{"formula": "Cu(111) with adsorbed ZnI2", "xc": "r2SCAN+rVV10//rev-vdW-DF2", "remark": "the same calculation in rev-vdW-DF2 missed its lab check; an adsorbate has partly split; close to its periodic image, so may depend on the cell's size; some starts fell apart, so it may be short-lived", "chemisorption or physisorption energy (negative if bound) [eV]": -2.32, "formation energy, ΔE_form, using solid Zn, HI gas and H2 gas as references [eV]": -3.58}
{"formula": "amorphous InGaZnO4 with 6.9 OH per nm²", "case": "F atom (in F5W; bonded to W; accepting an H bond from O; one of 4 alike) of the adsorbed product of the step O-H* + WF6 → O-WF5* + HF, coverage 0.86 per nm²", "xc": "HSE06 ΔSCF on r2SCAN+rVV10 geometries", "remark": "its lab check passed, but had no case like this; one small patch, and a learned potential made the glass; the surface is metastable, as it has a lower form; the product may have lower forms", "F 1s core ionization energy (relative to the vacuum level of the surface with no adsorbate, calibrated using one experimental peak) [eV]": 690.04}
{"formula": "reaction [Al(N(CH3)2)3]2(g) + 1/2 [RhCl3]2(g) → RhAl(s) + AlCl3(g) + 6 CH3NCH2(g) + 3 H2(g)", "xc": "RPBE//rev-vdW-DF2", "remark": "this method missed its lab check, putting depositions too far uphill", "reaction energy from total electronic energies [eV]": 1.24, "thermodynamic driving force as ΔG of reaction at 200 °C, each gas at 1 bar [eV]": -6.14, "thermodynamic driving force as ΔG of reaction at 300 °C, each gas at 1 bar [eV]": -7.44, "thermodynamic driving force as ΔG of reaction at 400 °C, each gas at 1 bar [eV]": -8.74}
{"formula": "the reaction Al(CH3)Cl* → Al(CH3)* + Cl* on Mo(111)", "xc": "rev-vdW-DF2", "remark": "this method missed its lab check", "ETS − EIS, with the adsorbed reactant as initial state [eV]": 0.21}
{"formula": "Si(100)-(2×1) surface made up of H–Si–Si–OH dimers with all OH groups on one side of the row", "case": "band of the O-H stretch of OH bonded to Si (2 modes per cell) at the reacting site before the step O-H* + Hf(NEtMe)4 → O-Hf(NEtMe)3* + HNEtMe, simulation cell of 1.2 nm²", "xc": "r2SCAN+rVV10", "d_avg of the bonds involved in the stretching mode [Å]": 0.963, "Cartesian interatomic force constant along the bond [eV/Å²]": 49.2}
{"formula": "pyridine adsorbed on Ge(100)-(2×1), with one OH and one H on each dimer, and every OH on the same side of the row", "case": "coverage 0.78 per nm², intact", "xc": "ωB97M-V//r2SCAN+rVV10", "remark": "not checked against measurements", "E_slab+ads − E_slab − E_ads,free [eV]": -0.64}
{"formula": "reaction BH(NH3)⁺(g) → B(NH3)(g) + H⁺(g)", "xc": "ωB97M-V//ωB97X-D3(BJ)", "remark": "not checked against measurements", "E_diss at 0 K [eV]": 10.88}
{"formula": "amorphous In-Ga-Zn oxide (In:Ga:Zn = 1:3:2)", "case": "O atom (neighbours Ga at 1.85 Å (which has 4 O), Ga at 1.86 Å (3 O), In at 2.15 Å (5 O); 3.1 Å from the defect) at an O vacancy holding one H (charge 0; as H on metal; the missing O was bonded to 3 Ga; nearest metals Ga at 1.7 Å, Ga at 2.0 Å, Ga at 2.1 Å, Ga at 3.4 Å and Ga at 3.6 Å)", "xc": "DFT (r2SCAN)", "remark": "a learned potential made the glass; this form is never the stable one in HSE06", "integrated s spin density within the atom's PAW sphere [electrons]": 0.007, "p spin population ρp inside the atom's PAW sphere [electrons]": 0.110}